Calculated properties

[B3LYP] triclinic C₆H₂₃N₃NiO₇S [#2]: total magnetic moment per atom = 0.05 Bohr magnetons per atom